Relaxed structures from a DFT study of Cu on Ga's site at the Ga core of the 30° Shockley partial in GaP (F-43m)

They can include metastable forms and reference structures, such as a clean host or a free molecule. Learned potentials proposed many of the starting structures, and made any amorphous part.

The defect in the dipole's cell (CuGa287P288, charge -2), relaxed in r2SCAN:
576
Lattice="20.6184 -18.908 0.9328 19.5518 18.908 -0.8187 0 0 15.4207" pbc="T T T"
P 12.016 9.047 -0.342
Ga 27.62 9.825 -0.276
P 16.537 5.896 -0.173
Ga 25.45 6.665 -0.197
P 18.742 9.032 -0.155
P 25.41 9.03 -0.202
Ga 14.262 9.828 -0.222
Ga 20.972 9.812 -0.151
P 14.286 12.191 -0.196
P 21.077 2.739 -0.065
Ga 16.604 3.538 -0.109
Ga 23.309 3.514 -0.091
P 23.228 5.882 -0.145
Ga 18.772 6.671 -0.143
P 20.97 12.175 -0.117
Ga 16.527 12.972 -0.125
Ga 23.19 12.959 -0.145
P 23.212 15.321 -0.072
Ga 21.19 0.377 0.047
P 16.591 15.333 -0.043
Ga 18.83 16.133 -0.018
P 12.472 -0.44 0.141
Ga 14.629 0.397 0.054
Ga 25.82 -2.677 0.228
Ga 12.494 -2.808 0.279
P 28.169 -6.659 0.388
P 30.412 -3.431 0.39
Ga 10.313 -6.059 0.451
Ga 30.406 -5.803 0.482
P 10.346 -3.742 0.457
P 8.068 -6.737 0.571
Ga 5.863 -2.788 0.688
Ga 32.671 -2.7 0.827
P 5.907 -0.41 0.823
Ga 3.758 0.428 0.928
P 39.643 -0.406 1.059
Ga 37.433 0.393 1.116
P 32.853 -0.355 1.226
P 4.058 2.776 1.154
Ga 6.327 3.548 1.218
P 6.385 5.909 1.319
Ga 33.138 3.59 1.437
P 33.194 5.946 1.474
Ga 8.639 6.672 1.499
P 9.215 -0.599 1.617
P 10.986 2.699 1.626
P 30.94 2.866 1.597
Ga 28.754 6.718 1.601
P 28.742 9.073 1.631
Ga 10.895 9.871 1.559
Ga 13.216 3.532 1.734
Ga 26.651 3.518 1.713
P 13.163 5.893 1.66
P 26.556 5.899 1.724
Ga 15.405 6.678 1.74
P 15.388 9.04 1.718
Ga 24.304 9.809 1.735
P 28.84 -0.385 1.799
P 17.727 2.746 1.842
P 24.422 2.736 1.836
Ga 19.959 3.524 1.849
P 19.889 5.886 1.793
Ga 22.119 6.663 1.781
P 22.082 9.027 1.773
Ga 17.625 9.82 1.77
P 17.638 12.182 1.804
P 24.294 12.171 1.765
Ga 19.868 12.969 1.821
Ga 24.559 0.36 1.887
P 19.919 15.331 1.902
Ga 22.143 16.132 1.883
P 15.65 -0.399 2.035
P 22.323 -0.401 1.979
Ga 11.306 0.375 1.996
Ga 17.866 0.39 1.992
P 18.007 -16.144 2.119
Ga 20.226 -15.344 2.088
P 20.232 -3.544 2.108
Ga 15.779 -2.758 2.134
Ga 22.462 -2.755 2.103
P 20.293 -12.983 2.164
Ga 15.852 -12.188 2.221
Ga 22.523 -12.193 2.175
P 15.863 -9.829 2.245
P 22.549 -9.833 2.202
Ga 18.083 -9.045 2.203
Ga 24.785 -9.042 2.245
P 18.064 -6.686 2.188
P 24.78 -6.684 2.218
Ga 20.289 -5.9 2.171
P 13.572 -3.56 2.223
P 26.982 -3.52 2.186
Ga 30.881 0.592 2.23
Ga 13.61 -5.922 2.264
Ga 27.016 -5.867 2.286
Ga 9.19 -2.888 2.309
Ga 29.211 -2.632 2.25
P 29.28 -9.858 2.391
Ga 11.414 -9.078 2.37
P 11.402 -6.724 2.399
P 31.532 -6.662 2.443
Ga 6.957 -5.96 2.511
P 6.975 -3.606 2.562
Ga 7.214 0.394 2.63
Ga 33.782 -5.904 2.653
P 33.837 -3.545 2.734
Ga 36.097 -2.775 2.826
P 2.733 -0.406 2.86
Ga 0.533 0.404 2.916
P 36.332 -0.416 3.025
Ga 34.126 0.359 3.116
P 7.499 2.713 3.133
P 34.24 2.752 3.322
Ga 32.086 6.711 3.421
Ga 9.779 3.45 3.478
Ga 29.875 3.673 3.534
P 9.774 5.839 3.459
P 29.853 6.008 3.533
P 12.016 9.045 3.513
Ga 12.015 6.668 3.562
Ga 25.453 6.678 3.649
Ga 14.259 9.831 3.634
Ga 27.631 9.83 3.574
P 14.352 2.742 3.704
P 27.72 2.736 3.675
Ga 16.594 3.528 3.75
Ga 23.309 3.518 3.746
P 16.531 5.888 3.683
P 23.233 5.886 3.708
Ga 18.768 6.668 3.713
P 18.743 9.031 3.699
P 25.415 9.042 3.655
Ga 20.974 9.815 3.704
P 14.279 12.196 3.661
P 20.981 12.18 3.737
Ga 16.52 12.972 3.734
Ga 23.205 12.969 3.71
Ga 27.838 0.331 3.775
P 21.082 2.743 3.786
P 16.576 15.333 3.821
P 23.257 15.337 3.78
Ga 18.811 16.131 3.842
P 19.002 -0.401 3.914
P 25.612 -0.401 3.893
Ga 14.477 0.392 3.933
Ga 21.216 0.383 3.889
P 21.331 -16.136 4.01
Ga 23.567 -15.336 4.022
Ga 19.117 -2.758 4.026
P 12.231 -0.416 4.041
Ga 16.891 -15.353 4.063
P 16.957 -12.986 4.132
P 23.64 -12.977 4.105
Ga 19.177 -12.196 4.099
P 19.197 -9.833 4.127
Ga 21.425 -9.045 4.125
P 21.411 -6.686 4.108
Ga 16.951 -5.907 4.116
Ga 23.645 -5.898 4.129
P 16.9 -3.548 4.058
P 23.592 -3.545 4.057
Ga 12.44 -2.771 4.138
Ga 25.83 -2.743 4.078
Ga 25.882 -12.192 4.169
P 25.916 -9.828 4.186
Ga 14.753 -9.055 4.184
P 14.735 -6.698 4.176
P 28.174 -6.66 4.24
P 30.449 -3.451 4.243
P 12.542 -9.848 4.266
Ga 28.161 -9.032 4.292
Ga 10.259 -5.903 4.315
Ga 30.418 -5.824 4.34
P 10.221 -3.508 4.328
P 8.06 -6.719 4.426
Ga 5.935 -2.788 4.537
P 6.187 -0.42 4.633
Ga 32.724 -2.738 4.674
Ga 3.939 0.4 4.75
Ga 31.006 0.621 4.707
P 39.58 -0.407 4.93
Ga 37.375 0.396 4.996
P 4.089 2.763 5
P 33.062 -0.418 5.07
Ga 6.345 3.536 5.059
P 6.394 5.902 5.162
Ga 33.175 3.601 5.274
P 33.203 5.954 5.331
Ga 8.644 6.67 5.348
P 30.983 2.868 5.423
Ga 10.897 9.865 5.417
P 10.943 2.675 5.505
P 13.152 5.876 5.519
Ga 28.753 6.726 5.483
P 28.739 9.076 5.492
Ga 13.196 3.508 5.598
Ga 26.621 3.525 5.591
P 19.889 5.886 5.647
P 26.554 5.897 5.573
Ga 15.397 6.668 5.595
Ga 22.118 6.662 5.634
P 15.385 9.032 5.571
P 22.08 9.025 5.628
Ga 17.624 9.815 5.623
Ga 24.301 9.806 5.592
P 24.288 12.165 5.627
P 29.069 -0.343 5.73
P 17.733 2.747 5.694
P 24.404 2.742 5.692
Ga 19.963 3.525 5.702
P 17.641 12.178 5.655
Ga 19.871 12.968 5.672
P 19.925 15.331 5.746
Ga 22.15 16.138 5.723
P 15.671 -0.404 5.832
P 22.307 -0.404 5.845
Ga 17.879 0.39 5.815
Ga 24.522 0.378 5.808
Ga 20.217 -15.341 5.946
P 17.994 -16.142 5.977
P 20.29 -12.979 6.02
Ga 22.519 -12.185 6.031
P 18.065 -6.684 6.048
Ga 20.29 -5.9 6.03
P 13.575 -3.566 6.045
P 20.233 -3.543 5.969
P 27.001 -3.513 6.048
Ga 15.78 -2.763 5.973
Ga 22.462 -2.759 5.966
Ga 11.175 0.367 6.045
Ga 15.861 -12.183 6.075
P 15.866 -9.824 6.105
P 22.55 -9.825 6.057
Ga 18.085 -9.043 6.061
Ga 24.788 -9.037 6.102
P 24.787 -6.676 6.074
Ga 13.614 -5.926 6.104
Ga 27.03 -5.873 6.141
Ga 29.246 -2.669 6.088
P 29.282 -9.861 6.245
Ga 11.415 -9.083 6.193
P 11.405 -6.731 6.191
P 31.534 -6.669 6.305
Ga 6.95 -5.972 6.378
Ga 9.157 -2.885 6.377
Ga 33.782 -5.906 6.52
P 6.95 -3.622 6.456
P 33.831 -3.546 6.617
P 2.765 -0.398 6.649
Ga 36.087 -2.766 6.694
Ga 0.559 0.405 6.722
Ga 7.082 0.411 6.685
P 36.275 -0.403 6.922
Ga 34.056 0.412 7.041
P 7.461 2.74 7.011
P 9.156 -0.592 7.064
P 34.233 2.781 7.19
Ga 9.756 3.469 7.348
P 9.766 5.851 7.318
Ga 32.082 6.72 7.278
Ga 29.892 3.584 7.381
P 29.868 5.95 7.384
Ga 12.013 6.668 7.418
P 12.018 9.042 7.369
Ga 27.62 9.823 7.434
P 27.708 2.769 7.539
P 16.536 5.896 7.537
Ga 25.448 6.661 7.511
P 25.41 9.025 7.508
Ga 14.263 9.825 7.489
P 14.289 12.188 7.514
Ga 27.898 0.413 7.621
P 14.374 2.743 7.557
P 21.076 2.74 7.645
Ga 16.604 3.539 7.601
Ga 23.302 3.518 7.619
P 23.226 5.882 7.565
Ga 18.771 6.672 7.568
P 18.741 9.032 7.555
Ga 20.971 9.812 7.56
P 20.969 12.175 7.594
Ga 16.529 12.971 7.585
Ga 23.189 12.961 7.566
P 23.211 15.322 7.638
P 25.672 -0.389 7.735
P 16.595 15.331 7.668
Ga 18.833 16.133 7.693
P 18.969 -0.399 7.776
Ga 14.627 0.398 7.764
Ga 21.192 0.38 7.759
P 21.339 -16.137 7.855
Ga 16.895 -15.348 7.926
Ga 23.576 -15.339 7.865
P 16.885 -3.542 7.915
P 23.602 -3.538 7.913
Ga 19.106 -2.756 7.883
Ga 25.841 -2.739 7.941
P 12.47 -0.441 7.852
P 16.958 -12.982 7.99
P 23.643 -12.979 7.952
Ga 19.178 -12.193 7.957
Ga 25.888 -12.202 8.017
P 19.201 -9.831 7.983
P 25.917 -9.835 8.04
Ga 14.743 -9.051 8.041
Ga 21.428 -9.042 7.983
P 14.721 -6.69 8.034
P 21.417 -6.683 7.963
Ga 16.941 -5.903 7.974
Ga 23.652 -5.895 7.987
Ga 12.493 -2.808 7.989
P 12.524 -9.826 8.123
Ga 28.161 -9.04 8.147
P 28.17 -6.666 8.1
P 30.428 -3.45 8.105
Ga 10.313 -6.06 8.162
Ga 30.412 -5.829 8.195
P 10.345 -3.743 8.168
P 8.067 -6.739 8.281
Ga 5.863 -2.788 8.399
Ga 32.692 -2.7 8.538
P 5.906 -0.41 8.534
Ga 3.757 0.427 8.639
P 39.648 -0.406 8.769
Ga 37.441 0.394 8.826
P 32.871 -0.355 8.93
P 4.057 2.776 8.865
Ga 6.327 3.547 8.929
P 6.384 5.908 9.029
Ga 33.154 3.594 9.15
P 33.196 5.949 9.187
Ga 8.639 6.67 9.211
P 9.214 -0.6 9.327
P 10.986 2.698 9.336
P 30.948 2.883 9.318
Ga 28.758 6.719 9.325
P 28.741 9.072 9.342
Ga 10.897 9.863 9.27
Ga 13.216 3.531 9.445
P 13.163 5.892 9.371
P 26.558 5.895 9.434
P 15.388 9.039 9.43
Ga 24.302 9.81 9.444
Ga 26.629 3.523 9.5
P 19.888 5.886 9.503
Ga 15.405 6.677 9.451
Ga 22.117 6.662 9.496
P 22.081 9.026 9.483
Ga 17.625 9.82 9.481
P 17.638 12.182 9.515
P 24.293 12.171 9.474
Ga 19.868 12.969 9.532
P 28.886 -0.385 9.599
P 17.727 2.747 9.552
P 24.411 2.742 9.554
Ga 19.958 3.525 9.564
P 19.919 15.331 9.613
Ga 22.143 16.132 9.595
P 15.649 -0.399 9.744
P 22.332 -0.401 9.689
Ga 11.305 0.375 9.706
Ga 17.864 0.39 9.703
Ga 24.559 0.38 9.668
P 18.009 -16.143 9.83
Ga 20.228 -15.343 9.798
P 20.236 -3.541 9.818
Ga 15.778 -2.758 9.844
Ga 22.467 -2.756 9.825
P 20.294 -12.981 9.874
Ga 15.856 -12.186 9.932
Ga 22.524 -12.192 9.885
P 22.55 -9.831 9.913
Ga 18.085 -9.044 9.914
P 18.066 -6.684 9.898
P 24.78 -6.684 9.931
Ga 20.292 -5.899 9.883
P 13.571 -3.561 9.933
P 26.978 -3.528 9.914
P 15.865 -9.827 9.956
Ga 24.786 -9.043 9.957
Ga 13.609 -5.923 9.974
Ga 27.02 -5.883 10.003
Ga 9.19 -2.888 10.02
Ga 29.215 -2.695 9.958
Ga 30.944 0.625 9.968
P 29.28 -9.861 10.104
Ga 11.415 -9.08 10.082
P 11.402 -6.726 10.11
P 31.536 -6.671 10.156
Ga 6.956 -5.961 10.222
P 6.974 -3.607 10.273
Ga 7.213 0.394 10.341
Ga 33.786 -5.908 10.363
P 33.841 -3.549 10.447
Ga 36.101 -2.777 10.536
P 2.733 -0.405 10.572
Ga 0.533 0.404 10.628
P 36.341 -0.418 10.733
Ga 34.139 0.358 10.83
P 7.498 2.713 10.844
P 34.243 2.751 11.036
Ga 32.088 6.712 11.137
Ga 9.779 3.45 11.188
P 9.774 5.838 11.171
P 12.016 9.044 11.226
Ga 29.877 3.674 11.268
P 29.854 6.008 11.252
Ga 12.015 6.668 11.274
Ga 14.259 9.83 11.345
Ga 27.631 9.83 11.288
P 14.352 2.742 11.414
P 27.721 2.745 11.421
P 16.531 5.888 11.394
P 23.233 5.884 11.42
Ga 18.768 6.668 11.425
Ga 25.452 6.679 11.369
P 18.743 9.031 11.41
P 25.415 9.042 11.36
Ga 20.974 9.815 11.415
P 14.279 12.196 11.373
P 20.981 12.18 11.447
Ga 16.52 12.972 11.445
Ga 23.205 12.969 11.42
P 21.081 2.742 11.498
Ga 16.594 3.528 11.461
Ga 23.309 3.516 11.489
P 16.575 15.333 11.534
P 23.257 15.337 11.49
P 19.003 -0.401 11.62
P 25.617 -0.396 11.637
Ga 27.843 0.344 11.598
Ga 14.477 0.392 11.643
Ga 21.218 0.382 11.609
Ga 18.811 16.131 11.553
P 21.331 -16.136 11.721
Ga 23.567 -15.336 11.732
Ga 19.117 -2.758 11.738
Ga 16.893 -15.353 11.774
P 16.958 -12.985 11.843
P 23.64 -12.977 11.816
Ga 19.177 -12.195 11.81
P 19.197 -9.832 11.838
Ga 21.425 -9.044 11.837
P 21.411 -6.685 11.819
Ga 16.951 -5.906 11.827
Ga 23.646 -5.897 11.846
P 16.9 -3.548 11.767
P 23.592 -3.543 11.774
Ga 12.44 -2.771 11.849
Ga 25.829 -2.739 11.817
P 12.231 -0.416 11.751
Ga 25.882 -12.192 11.88
P 25.916 -9.828 11.898
Ga 14.753 -9.054 11.895
P 14.735 -6.697 11.886
P 12.542 -9.848 11.978
Ga 28.16 -9.032 12.004
P 28.173 -6.659 11.957
Ga 10.259 -5.903 12.026
Ga 30.417 -5.822 12.045
P 10.221 -3.508 12.038
P 30.441 -3.449 11.955
P 8.06 -6.719 12.136
Ga 5.935 -2.788 12.248
P 6.187 -0.42 12.343
Ga 32.722 -2.732 12.38
Ga 30.974 0.58 12.449
Ga 3.939 0.4 12.461
P 39.579 -0.407 12.642
Ga 37.373 0.396 12.71
P 4.089 2.763 12.711
P 33.06 -0.415 12.772
Ga 6.345 3.537 12.77
P 6.394 5.902 12.873
Ga 33.162 3.597 12.987
P 33.203 5.951 13.044
P 30.981 2.85 13.141
Ga 8.643 6.671 13.059
Ga 10.895 9.872 13.126
P 10.943 2.675 13.216
P 13.152 5.876 13.23
Ga 28.75 6.726 13.207
P 28.74 9.078 13.204
Ga 13.196 3.509 13.309
P 26.551 5.905 13.284
Ga 15.397 6.669 13.306
Ga 22.12 6.662 13.348
P 15.385 9.033 13.282
P 22.08 9.025 13.338
Ga 17.623 9.815 13.334
Ga 24.302 9.805 13.302
P 24.289 12.165 13.336
P 17.732 2.747 13.404
P 24.413 2.731 13.411
Ga 19.963 3.524 13.417
Ga 26.637 3.532 13.375
P 19.89 5.885 13.357
P 17.64 12.178 13.366
Ga 19.87 12.968 13.382
Ga 22.15 16.137 13.434
P 15.672 -0.404 13.541
P 29.065 -0.283 13.511
Ga 17.881 0.39 13.524
P 19.925 15.331 13.457
P 22.303 -0.404 13.554
Ga 24.536 0.358 13.593
P 17.993 -16.142 13.689
Ga 20.216 -15.341 13.657
P 20.289 -12.98 13.731
Ga 22.519 -12.185 13.742
Ga 20.287 -5.901 13.742
P 20.229 -3.545 13.679
Ga 15.781 -2.762 13.683
Ga 22.457 -2.755 13.686
Ga 15.859 -12.184 13.786
P 15.866 -9.825 13.815
P 22.55 -9.825 13.768
Ga 18.084 -9.044 13.771
Ga 24.788 -9.033 13.813
P 18.063 -6.685 13.758
P 24.789 -6.673 13.787
Ga 13.614 -5.926 13.814
P 13.575 -3.566 13.755
P 27.002 -3.495 13.771
Ga 29.233 -2.594 13.78
Ga 11.176 0.367 13.756
Ga 11.415 -9.082 13.905
P 11.405 -6.729 13.901
Ga 27.028 -5.85 13.855
P 29.281 -9.859 13.956
P 31.529 -6.662 14.016
Ga 6.95 -5.972 14.089
Ga 9.158 -2.885 14.088
Ga 33.778 -5.902 14.229
P 6.95 -3.622 14.166
P 33.823 -3.543 14.327
Ga 36.079 -2.765 14.404
P 2.764 -0.398 14.361
Ga 0.558 0.405 14.434
Ga 7.083 0.412 14.396
P 36.265 -0.402 14.633
P 7.461 2.741 14.722
P 9.156 -0.592 14.774
Ga 34.041 0.411 14.756
P 34.228 2.78 14.901
P 9.766 5.852 15.028
Ga 32.076 6.723 14.988
Ga 9.757 3.47 15.058
Ga 29.83 3.561 15.091
P 29.875 5.94 15.095
Ga 12.011 6.672 15.129
P 27.706 2.682 15.243
Cu 27.877 0.422 15.318
P 14.375 2.743 15.267
P 18.965 -0.399 15.485
P 25.753 -0.356 15.452
P 21.338 -16.137 15.566
Ga 16.889 -15.351 15.637
Ga 23.576 -15.339 15.575
P 16.884 -3.542 15.625
P 23.597 -3.544 15.623
Ga 19.104 -2.756 15.593
P 16.956 -12.985 15.701
P 23.643 -12.979 15.662
Ga 19.175 -12.196 15.668
Ga 25.887 -12.2 15.728
P 19.197 -9.835 15.694
Ga 21.424 -9.046 15.693
P 14.722 -6.689 15.744
P 21.412 -6.689 15.673
Ga 16.941 -5.902 15.684
Ga 23.644 -5.893 15.697
P 12.526 -9.823 15.833
P 25.917 -9.833 15.75
Ga 14.743 -9.049 15.751
Ga 28.16 -9.031 15.856
